{"formula": "transition state 1 of the GeCl₂(OH)-OGeH₃ + HF₂⁻ reaction in water (Ge–O scission, cluster model of GeO₂)", "case": "3 further explicit waters, etchant at 1 mol/L, associative path; at this point: Ge-F forms", "xc": "ωB97M-V/SMD//B3LYP-D4", "Ge-O Wiberg bond order (bond to the leaving group)": 0.80, "intrinsic atomic orbital charge on the central Ge [e]": 1.43, "intrinsic atomic orbital charge on the leaving O [e]": -0.91, "Ge-F Wiberg bond order (forming bond)": 0.09}